compound  symmetry  case  theory  remark  electron work function [eV]  experiment
Cu2Zn3  Fdd2  (100) surface, 4.3 Å film  HSEsol  -  4.55  -
(100) PtIr2Fe surface  I-4m2, #119  3.8-Å-thick slab  GGA-PBEsol  -  5.20  -
(100) BiIn2Sr surface  Pmmn, #59  9.7-Å-thick slab  rev-vdW-DF2  -  3.68  -
(110) Ru3WTi4 surface  P4/mmm, #123  10.8-Å-thick slab  r²SCAN  -  4.53  -
(10-10) Ga3NiRu2Zr3 surface  P-62m, #189  12.3-Å-thick slab  HSE  -  3.96  -
(11-20) Al2CrNb3C2 surface  P3m1, #156  4.6-Å-thick slab  GGA-PBEsol  -  3.80  -
(010) Mo2C surface  Pnnm, #58  5.2-Å-thick slab  HSE  -  3.54  Mo2C (phase not stated): work function = 4.74 eV
HgP2  Cm  (11-20) surface, 10.0 Å film  HSE  doubtful  4.50  -